{"compound": "CaAl₂O₄", "space_group": "P2₁/c, monoclinic", "method": "a learned potential, harmonic, on a structure that the potential relaxed and DFT didn't", "lowest Γ-point optical phonon frequency from a machine-learned potential (negative if imaginary) [1/cm]": 52, "maximum phonon frequency at Γ from a machine-learned interatomic potential (no NAC) [1/cm]": 940, "lowest phonon frequency at cell-doubling wavevectors from a machine-learning potential (negative if imaginary) [1/cm]": 2, "wavenumber of the largest imaginary mode from a machine-learned force field (written as negative, 0 if absent) [1/cm]": 0, "highest phonon frequency from a machine-learned interatomic potential [1/cm]": 981, "average vibrational frequency calculated with a machine-learned force field [1/cm]": 444}
{"compound": "TiCrH₃", "space_group": "P4/nmm, tetragonal", "system": "element: H", "method": "a learned potential, harmonic, on a structure that the potential relaxed and DFT didn't", "lowest Γ-point optical phonon frequency from a machine-learned potential (negative if imaginary) [1/cm]": 155, "maximum phonon frequency at Γ from a machine-learned interatomic potential (no NAC) [1/cm]": 1421, "lowest phonon frequency at cell-doubling wavevectors from a machine-learning potential (negative if imaginary) [1/cm]": 75, "wavenumber of the largest imaginary mode from a machine-learned force field (written as negative, 0 if absent) [1/cm]": 0, "highest phonon frequency from a machine-learned interatomic potential [1/cm]": 1442, "average vibrational frequency calculated with a machine-learned force field [1/cm]": 873}
{"compound": "Ti₄NiH₅", "space_group": "Imm2, orthorhombic", "system": "element: H", "method": "a learned potential, harmonic, on a structure that the potential relaxed and DFT didn't", "lowest Γ-point optical phonon frequency from a machine-learned potential (negative if imaginary) [1/cm]": 112, "maximum phonon frequency at Γ from a machine-learned interatomic potential (no NAC) [1/cm]": 1433, "lowest phonon frequency at cell-doubling wavevectors from a machine-learning potential (negative if imaginary) [1/cm]": 19, "wavenumber of the largest imaginary mode from a machine-learned force field (written as negative, 0 if absent) [1/cm]": 0, "highest phonon frequency from a machine-learned interatomic potential [1/cm]": 1435, "average vibrational frequency calculated with a machine-learned force field [1/cm]": 744}
{"compound": "TiNb2Ge2", "space_group": "Pmc21", "system": "element: Ge", "method": "a learned potential, harmonic, on a structure that the potential relaxed and DFT didn't", "lowest Γ-point optical phonon frequency from a machine-learned potential (negative if imaginary) [1/cm]": 112, "maximum phonon frequency at Γ from a machine-learned interatomic potential (no NAC) [1/cm]": 314, "lowest phonon frequency at cell-doubling wavevectors from a machine-learning potential (negative if imaginary) [1/cm]": 78, "wavenumber of the largest imaginary mode from a machine-learned force field (written as negative, 0 if absent) [1/cm]": 0, "highest phonon frequency from a machine-learned interatomic potential [1/cm]": 331, "average vibrational frequency calculated with a machine-learned force field [1/cm]": 205}
{"compound": "In₄S₅", "space_group": "Pm, monoclinic", "system": "element: In", "method": "PET-OMAD, harmonic, on a structure that the potential relaxed and DFT didn't", "lowest Γ-point optical phonon frequency from a machine-learned potential (negative if imaginary) [1/cm]": 43, "maximum phonon frequency at Γ from a machine-learned interatomic potential (no NAC) [1/cm]": 353, "lowest phonon frequency at cell-doubling wavevectors from a machine-learning potential (negative if imaginary) [1/cm]": -10, "wavenumber of the largest imaginary mode from a machine-learned force field (written as negative, 0 if absent) [1/cm]": -10, "highest phonon frequency from a machine-learned interatomic potential [1/cm]": 363}
{"compound": "Pd₄PtGaAs", "space_group": "P4/mmm, tetragonal", "method": "a learned potential, harmonic, on a structure that the potential relaxed and DFT didn't", "lowest Γ-point optical phonon frequency from a machine-learned potential (negative if imaginary) [1/cm]": 92, "maximum phonon frequency at Γ from a machine-learned interatomic potential (no NAC) [1/cm]": 257, "lowest phonon frequency at cell-doubling wavevectors from a machine-learning potential (negative if imaginary) [1/cm]": -19, "wavenumber of the largest imaginary mode from a machine-learned force field (written as negative, 0 if absent) [1/cm]": -19, "highest phonon frequency from a machine-learned interatomic potential [1/cm]": 291}
{"compound": "InGa3", "space_group": "R-3m", "method": "PET-OMAD, harmonic (on a structure that the potential relaxed and DFT didn't)", "lowest Γ-point optical phonon frequency from a machine-learned potential (negative if imaginary) [1/cm]": 45, "maximum phonon frequency at Γ from a machine-learned interatomic potential (no NAC) [1/cm]": 187, "lowest phonon frequency at cell-doubling wavevectors from a machine-learning potential (negative if imaginary) [1/cm]": -37, "wavenumber of the largest imaginary mode from a machine-learned force field (written as negative, 0 if absent) [1/cm]": -37, "highest phonon frequency from a machine-learned interatomic potential [1/cm]": 187}
{"compound": "Ba₂AuCdPb₆", "space_group": "Cm, monoclinic", "system": "element: Ba", "method": "a learned potential, harmonic, on a structure that the potential relaxed and DFT didn't", "lowest Γ-point optical phonon frequency from a machine-learned potential (negative if imaginary) [1/cm]": 17, "maximum phonon frequency at Γ from a machine-learned interatomic potential (no NAC) [1/cm]": 139, "lowest phonon frequency at cell-doubling wavevectors from a machine-learning potential (negative if imaginary) [1/cm]": 12, "wavenumber of the largest imaginary mode from a machine-learned force field (written as negative, 0 if absent) [1/cm]": 0, "highest phonon frequency from a machine-learned interatomic potential [1/cm]": 142, "average vibrational frequency calculated with a machine-learned force field [1/cm]": 68}
{"compound": "PbICl", "space_group": "P4/nmm, tetragonal", "method": "PET-MAD, harmonic (on a structure that the potential relaxed and DFT didn't)", "lowest Γ-point optical phonon frequency from a machine-learned potential (negative if imaginary) [1/cm]": -19, "maximum phonon frequency at Γ from a machine-learned interatomic potential (no NAC) [1/cm]": 209, "lowest phonon frequency at cell-doubling wavevectors from a machine-learning potential (negative if imaginary) [1/cm]": -26, "wavenumber of the largest imaginary mode from a machine-learned force field (written as negative, 0 if absent) [1/cm]": -26, "highest phonon frequency from a machine-learned interatomic potential [1/cm]": 226}
{"compound": "BaCd₂Pb₂", "space_group": "I4/mmm, tetragonal", "system": "element: Ba", "method": "PET-MAD, harmonic (on a structure that the potential relaxed and DFT didn't)", "lowest Γ-point optical phonon frequency from a machine-learned potential (negative if imaginary) [1/cm]": -21, "maximum phonon frequency at Γ from a machine-learned interatomic potential (no NAC) [1/cm]": 117, "lowest phonon frequency at cell-doubling wavevectors from a machine-learning potential (negative if imaginary) [1/cm]": -15, "wavenumber of the largest imaginary mode from a machine-learned force field (written as negative, 0 if absent) [1/cm]": -21, "highest phonon frequency from a machine-learned interatomic potential [1/cm]": 117}
{"compound": "HfOsH3", "space_group": "Cmcm", "system": "element: H", "method": "PET-OMat, harmonic (on a structure that the potential relaxed and DFT didn't)", "lowest Γ-point optical phonon frequency from a machine-learned potential (negative if imaginary) [1/cm]": 76, "maximum phonon frequency at Γ from a machine-learned interatomic potential (no NAC) [1/cm]": 1820, "lowest phonon frequency at cell-doubling wavevectors from a machine-learning potential (negative if imaginary) [1/cm]": 52, "wavenumber of the largest imaginary mode from a machine-learned force field (written as negative, 0 if absent) [1/cm]": 0, "highest phonon frequency from a machine-learned interatomic potential [1/cm]": 1825, "average vibrational frequency calculated with a machine-learned force field [1/cm]": 696}
{"compound": "Hf3Ir3Ge2Si", "space_group": "P-62m", "method": "a learned potential, harmonic, on a structure that the potential relaxed and DFT didn't", "lowest Γ-point optical phonon frequency from a machine-learned potential (negative if imaginary) [1/cm]": 35, "maximum phonon frequency at Γ from a machine-learned interatomic potential (no NAC) [1/cm]": 374, "lowest phonon frequency at cell-doubling wavevectors from a machine-learning potential (negative if imaginary) [1/cm]": 26, "wavenumber of the largest imaginary mode from a machine-learned force field (written as negative, 0 if absent) [1/cm]": 0, "highest phonon frequency from a machine-learned interatomic potential [1/cm]": 393, "average vibrational frequency calculated with a machine-learned force field [1/cm]": 169}
{"compound": "LaPtSi", "space_group": "I4₁md, tetragonal", "method": "PET-MAD, harmonic, on a structure that the potential relaxed and DFT didn't", "lowest Γ-point optical phonon frequency from a machine-learned potential (negative if imaginary) [1/cm]": 59, "maximum phonon frequency at Γ from a machine-learned interatomic potential (no NAC) [1/cm]": 298, "lowest phonon frequency at cell-doubling wavevectors from a machine-learning potential (negative if imaginary) [1/cm]": 36, "wavenumber of the largest imaginary mode from a machine-learned force field (written as negative, 0 if absent) [1/cm]": 0, "highest phonon frequency from a machine-learned interatomic potential [1/cm]": 299, "average vibrational frequency calculated with a machine-learned force field [1/cm]": 133}
{"compound": "FeSbS", "space_group": "P2₁/c, monoclinic", "system": "element: Sb", "method": "a learned potential, harmonic, on a structure that the potential relaxed and DFT didn't", "lowest Γ-point optical phonon frequency from a machine-learned potential (negative if imaginary) [1/cm]": 107, "maximum phonon frequency at Γ from a machine-learned interatomic potential (no NAC) [1/cm]": 419, "lowest phonon frequency at cell-doubling wavevectors from a machine-learning potential (negative if imaginary) [1/cm]": 82, "wavenumber of the largest imaginary mode from a machine-learned force field (written as negative, 0 if absent) [1/cm]": 0, "highest phonon frequency from a machine-learned interatomic potential [1/cm]": 435, "average vibrational frequency calculated with a machine-learned force field [1/cm]": 250}
{"compound": "Cs₃Pb₂F₇", "space_group": "Cmc2₁, orthorhombic", "method": "a learned potential, harmonic, on a structure that the potential relaxed and DFT didn't", "lowest Γ-point optical phonon frequency from a machine-learned potential (negative if imaginary) [1/cm]": 19, "maximum phonon frequency at Γ from a machine-learned interatomic potential (no NAC) [1/cm]": 417, "lowest phonon frequency at cell-doubling wavevectors from a machine-learning potential (negative if imaginary) [1/cm]": 10, "wavenumber of the largest imaginary mode from a machine-learned force field (written as negative, 0 if absent) [1/cm]": 0, "highest phonon frequency from a machine-learned interatomic potential [1/cm]": 418, "average vibrational frequency calculated with a machine-learned force field [1/cm]": 135}
{"compound": "LaPt₂Ag₃", "space_group": "P6/mmm, hexagonal", "system": "element: La", "method": "PET-MAD, harmonic (on a structure that the potential relaxed and DFT didn't)", "lowest Γ-point optical phonon frequency from a machine-learned potential (negative if imaginary) [1/cm]": 38, "maximum phonon frequency at Γ from a machine-learned interatomic potential (no NAC) [1/cm]": 240, "lowest phonon frequency at cell-doubling wavevectors from a machine-learning potential (negative if imaginary) [1/cm]": -8, "wavenumber of the largest imaginary mode from a machine-learned force field (written as negative, 0 if absent) [1/cm]": -8, "highest phonon frequency from a machine-learned interatomic potential [1/cm]": 246}
{"compound": "TlCaF₃", "space_group": "P4/nmm, tetragonal", "method": "a learned potential, harmonic, on a structure that the potential relaxed and DFT didn't", "lowest Γ-point optical phonon frequency from a machine-learned potential (negative if imaginary) [1/cm]": 38, "maximum phonon frequency at Γ from a machine-learned interatomic potential (no NAC) [1/cm]": 419, "lowest phonon frequency at cell-doubling wavevectors from a machine-learning potential (negative if imaginary) [1/cm]": 19, "wavenumber of the largest imaginary mode from a machine-learned force field (written as negative, 0 if absent) [1/cm]": 0, "highest phonon frequency from a machine-learned interatomic potential [1/cm]": 445, "average vibrational frequency calculated with a machine-learned force field [1/cm]": 211}
{"compound": "K₂Sr(SO₄)₂", "space_group": "R3̄m, rhombohedral", "method": "a learned potential, harmonic, on a structure that the potential relaxed and DFT didn't", "lowest Γ-point optical phonon frequency from a machine-learned potential (negative if imaginary) [1/cm]": -19, "maximum phonon frequency at Γ from a machine-learned interatomic potential (no NAC) [1/cm]": 1172, "lowest phonon frequency at cell-doubling wavevectors from a machine-learning potential (negative if imaginary) [1/cm]": -38, "wavenumber of the largest imaginary mode from a machine-learned force field (written as negative, 0 if absent) [1/cm]": -38, "highest phonon frequency from a machine-learned interatomic potential [1/cm]": 1229}
{"compound": "TaH", "space_group": "F4̄3m, cubic", "system": "element: H", "method": "PET-OMat, harmonic (on a structure that the potential relaxed and DFT didn't)", "lowest Γ-point optical phonon frequency from a machine-learned potential (negative if imaginary) [1/cm]": 1304, "maximum phonon frequency at Γ from a machine-learned interatomic potential (no NAC) [1/cm]": 1304, "lowest phonon frequency at cell-doubling wavevectors from a machine-learning potential (negative if imaginary) [1/cm]": 74, "wavenumber of the largest imaginary mode from a machine-learned force field (written as negative, 0 if absent) [1/cm]": -46, "highest phonon frequency from a machine-learned interatomic potential [1/cm]": 1378}
{"compound": "Ca₂SiO₄", "space_group": "Pna2₁, orthorhombic", "method": "a learned potential, harmonic, on a structure that the potential relaxed and DFT didn't", "lowest Γ-point optical phonon frequency from a machine-learned potential (negative if imaginary) [1/cm]": 84, "maximum phonon frequency at Γ from a machine-learned interatomic potential (no NAC) [1/cm]": 987, "lowest phonon frequency at cell-doubling wavevectors from a machine-learning potential (negative if imaginary) [1/cm]": 55, "wavenumber of the largest imaginary mode from a machine-learned force field (written as negative, 0 if absent) [1/cm]": 0, "highest phonon frequency from a machine-learned interatomic potential [1/cm]": 1037, "average vibrational frequency calculated with a machine-learned force field [1/cm]": 416}
{"compound": "LuAgTe₂", "space_group": "P4̄2₁m, tetragonal", "method": "a learned potential, harmonic, on a structure that the potential relaxed and DFT didn't", "lowest Γ-point optical phonon frequency from a machine-learned potential (negative if imaginary) [1/cm]": 38, "maximum phonon frequency at Γ from a machine-learned interatomic potential (no NAC) [1/cm]": 154, "lowest phonon frequency at cell-doubling wavevectors from a machine-learning potential (negative if imaginary) [1/cm]": 35, "wavenumber of the largest imaginary mode from a machine-learned force field (written as negative, 0 if absent) [1/cm]": 0, "highest phonon frequency from a machine-learned interatomic potential [1/cm]": 167, "average vibrational frequency calculated with a machine-learned force field [1/cm]": 96}
{"compound": "HfAuAl", "space_group": "P6₃/mmc, hexagonal", "method": "PET-MAD, harmonic (on a structure that the potential relaxed and DFT didn't)", "lowest Γ-point optical phonon frequency from a machine-learned potential (negative if imaginary) [1/cm]": -67, "maximum phonon frequency at Γ from a machine-learned interatomic potential (no NAC) [1/cm]": 333, "lowest phonon frequency at cell-doubling wavevectors from a machine-learning potential (negative if imaginary) [1/cm]": -49, "wavenumber of the largest imaginary mode from a machine-learned force field (written as negative, 0 if absent) [1/cm]": -67, "highest phonon frequency from a machine-learned interatomic potential [1/cm]": 351}
{"compound": "Cs2PtO", "space_group": "P-3m1", "method": "PET-MAD, harmonic (on a structure that the potential relaxed and DFT didn't)", "lowest Γ-point optical phonon frequency from a machine-learned potential (negative if imaginary) [1/cm]": -53, "maximum phonon frequency at Γ from a machine-learned interatomic potential (no NAC) [1/cm]": 477, "lowest phonon frequency at cell-doubling wavevectors from a machine-learning potential (negative if imaginary) [1/cm]": -126, "wavenumber of the largest imaginary mode from a machine-learned force field (written as negative, 0 if absent) [1/cm]": -126, "highest phonon frequency from a machine-learned interatomic potential [1/cm]": 610}
{"compound": "RbBa₃Bi₂H", "space_group": "Imm2, orthorhombic", "system": "element: Ba", "method": "PET-MAD, harmonic (on a structure that the potential relaxed and DFT didn't)", "lowest Γ-point optical phonon frequency from a machine-learned potential (negative if imaginary) [1/cm]": 40, "maximum phonon frequency at Γ from a machine-learned interatomic potential (no NAC) [1/cm]": 875, "lowest phonon frequency at cell-doubling wavevectors from a machine-learning potential (negative if imaginary) [1/cm]": 21, "wavenumber of the largest imaginary mode from a machine-learned force field (written as negative, 0 if absent) [1/cm]": 0, "highest phonon frequency from a machine-learned interatomic potential [1/cm]": 941, "average vibrational frequency calculated with a machine-learned force field [1/cm]": 162}
{"compound": "SrIrB", "space_group": "P2₁3, cubic", "method": "a learned potential, harmonic, on a structure that the potential relaxed and DFT didn't", "lowest Γ-point optical phonon frequency from a machine-learned potential (negative if imaginary) [1/cm]": -100, "maximum phonon frequency at Γ from a machine-learned interatomic potential (no NAC) [1/cm]": 479, "lowest phonon frequency at cell-doubling wavevectors from a machine-learning potential (negative if imaginary) [1/cm]": -115, "wavenumber of the largest imaginary mode from a machine-learned force field (written as negative, 0 if absent) [1/cm]": -115, "highest phonon frequency from a machine-learned interatomic potential [1/cm]": 485}
{"compound": "Cs₂NaBiF₆", "space_group": "Fm3̄m, cubic", "method": "a learned potential, harmonic, on a structure that the potential relaxed and DFT didn't", "lowest Γ-point optical phonon frequency from a machine-learned potential (negative if imaginary) [1/cm]": 58, "maximum phonon frequency at Γ from a machine-learned interatomic potential (no NAC) [1/cm]": 470, "lowest phonon frequency at cell-doubling wavevectors from a machine-learning potential (negative if imaginary) [1/cm]": 42, "wavenumber of the largest imaginary mode from a machine-learned force field (written as negative, 0 if absent) [1/cm]": 0, "highest phonon frequency from a machine-learned interatomic potential [1/cm]": 470, "average vibrational frequency calculated with a machine-learned force field [1/cm]": 160}
{"compound": "Na2Al2B2O7", "space_group": "P-31c", "method": "a learned potential, harmonic, on a structure that the potential relaxed and DFT didn't", "lowest Γ-point optical phonon frequency from a machine-learned potential (negative if imaginary) [1/cm]": -71, "maximum phonon frequency at Γ from a machine-learned interatomic potential (no NAC) [1/cm]": 1299, "lowest phonon frequency at cell-doubling wavevectors from a machine-learning potential (negative if imaginary) [1/cm]": -75, "wavenumber of the largest imaginary mode from a machine-learned force field (written as negative, 0 if absent) [1/cm]": -75, "highest phonon frequency from a machine-learned interatomic potential [1/cm]": 1446}
{"compound": "Na₂Cu₂Sn₁₅", "space_group": "F4̄3m, cubic", "system": "element: Na", "method": "a learned potential, harmonic, on a structure that the potential relaxed and DFT didn't", "lowest Γ-point optical phonon frequency from a machine-learned potential (negative if imaginary) [1/cm]": -14, "maximum phonon frequency at Γ from a machine-learned interatomic potential (no NAC) [1/cm]": 187, "lowest phonon frequency at cell-doubling wavevectors from a machine-learning potential (negative if imaginary) [1/cm]": -26, "wavenumber of the largest imaginary mode from a machine-learned force field (written as negative, 0 if absent) [1/cm]": -26, "highest phonon frequency from a machine-learned interatomic potential [1/cm]": 188}
{"compound": "La₃Au₃Sb₄", "space_group": "I4̄3d, cubic", "system": "element: Sb", "method": "a learned potential, harmonic, on a structure that the potential relaxed and DFT didn't", "lowest Γ-point optical phonon frequency from a machine-learned potential (negative if imaginary) [1/cm]": 55, "maximum phonon frequency at Γ from a machine-learned interatomic potential (no NAC) [1/cm]": 161, "lowest phonon frequency at cell-doubling wavevectors from a machine-learning potential (negative if imaginary) [1/cm]": 43, "wavenumber of the largest imaginary mode from a machine-learned force field (written as negative, 0 if absent) [1/cm]": 0, "highest phonon frequency from a machine-learned interatomic potential [1/cm]": 164, "average vibrational frequency calculated with a machine-learned force field [1/cm]": 108}
{"compound": "Lu₂RuCF₂", "space_group": "Immm, orthorhombic", "method": "a learned potential, harmonic, on a structure that the potential relaxed and DFT didn't", "lowest Γ-point optical phonon frequency from a machine-learned potential (negative if imaginary) [1/cm]": 74, "maximum phonon frequency at Γ from a machine-learned interatomic potential (no NAC) [1/cm]": 806, "lowest phonon frequency at cell-doubling wavevectors from a machine-learning potential (negative if imaginary) [1/cm]": -80, "wavenumber of the largest imaginary mode from a machine-learned force field (written as negative, 0 if absent) [1/cm]": -80, "highest phonon frequency from a machine-learned interatomic potential [1/cm]": 897}
{"compound": "gamma-ZrH", "system": "element: H", "method": "a learned potential, harmonic, on a structure that the potential relaxed and DFT didn't", "lowest Γ-point optical phonon frequency from a machine-learned potential (negative if imaginary) [1/cm]": 150, "maximum phonon frequency at Γ from a machine-learned interatomic potential (no NAC) [1/cm]": 1358, "lowest phonon frequency at cell-doubling wavevectors from a machine-learning potential (negative if imaginary) [1/cm]": 74, "wavenumber of the largest imaginary mode from a machine-learned force field (written as negative, 0 if absent) [1/cm]": 0, "highest phonon frequency from a machine-learned interatomic potential [1/cm]": 1364, "average vibrational frequency calculated with a machine-learned force field [1/cm]": 710}
{"compound": "Li₆PbSi", "space_group": "P4/mmm, tetragonal", "system": "element: Li", "method": "PET-MAD, harmonic (on a structure that the potential relaxed and DFT didn't)", "lowest Γ-point optical phonon frequency from a machine-learned potential (negative if imaginary) [1/cm]": 96, "maximum phonon frequency at Γ from a machine-learned interatomic potential (no NAC) [1/cm]": 412, "lowest phonon frequency at cell-doubling wavevectors from a machine-learning potential (negative if imaginary) [1/cm]": 44, "wavenumber of the largest imaginary mode from a machine-learned force field (written as negative, 0 if absent) [1/cm]": 0, "highest phonon frequency from a machine-learned interatomic potential [1/cm]": 432, "average vibrational frequency calculated with a machine-learned force field [1/cm]": 252}